1. HgZn3Se3Te in P3m1, No. 156, neutral V_Te center, 32-atom cell, chemical potentials of the pure elements: DFT (LDA) (remark: doubtful: it includes the strain energy of another functional's geometry) formation energy 0.88 eV
2. Ca3Ag2Ge4 in C2/m, No. 12, Sb_Ge center (3-fold site), 1 in every 12 substituted: GAM density of states within about 0.4 eV of the Fermi level 0.379 states/eV per atom
3. Ca3PBr3 in Pm-3m, No. 221: LAK volume 29.3 Å³/atom
4. K2MgGeS4 in C2: rMS-RPBEl (remark: doubtful: it includes the strain energy of another functional's geometry) formation energy -1.03 eV/atom